Computed values

We ran r²SCAN on RuSi [Pm-3m] (under a constant hydrostatic pressure of 8 GPa, in tension along [111], other stresses relaxed, stress and strain counted from the hydrostatic state) (remark: past the first instability in r2SCAN) and found that its min. Ru-Si distance at max. stress (neighbors defined at zero strain) is 2.44 Å, its largest separation of initially neighbouring ruthenium and silicon atoms at the highest stress reached is 3.06 Å, its d$_{min}$(Ru–Ru) at peak stress (neighbor pairs of the unstrained lattice) is 3.02 Å, its maximum Ru-Ru distance at maximum stress among pairs that are neighbors at zero strain is 3.02 Å, its d$_{min}$(Si–Si) at peak stress (neighbor pairs of the unstrained lattice) is 3.02 Å and its maximum Si-Si distance at maximum stress among pairs that are neighbors at zero strain is 3.02 Å.